Calculated properties

rev-vdW-DF2 predicts that CH3CO/Pt(111) has a d_min(C–Pt), adsorbate C to surface Pt of 1.96 Å, a d_min(O–Pt), adsorbate O to surface Pt of 2.25 Å, a C-H bond length of the adsorbed species of 1.10 Å, a d(C–C) in the adsorbate of 1.50 Å and a C-O bond length of the adsorbed species of 1.24 Å.